Calculated properties

Formula, Functional, Remark, Amorphous limit of thermal conductivity (Cahill–Pohl) at 300 K [W/mK], Cahill–Pohl κ_min in the high-temperature limit [W/mK], Speed of sound (longitudinal) [km s⁻¹], Shear wave velocity [km s⁻¹]
non-crystalline Si0.53N0.26H0.13O0.08 (2.185 g/cc), r2SCAN+rVV10, a learned potential made the glass, 1.2, 1.4, 7.17, 4.29